Formula	System	Functional	Remark	E(+1/0) − E_V, with E_V of amorphous ZrO2 [eV]
interstitial hydrogen near the interface between amorphous ZrO2 and the underlying amorphous Al2O3	amorphous Al2O3 layer, 2.7 Å away from interface 1, bonded to 1 oxygen when the charge is +1 and to 1 aluminum when it is -1	HISS	one site in one model; one charge is only metastable; the same calculation in HSE06 missed its lab check	6.55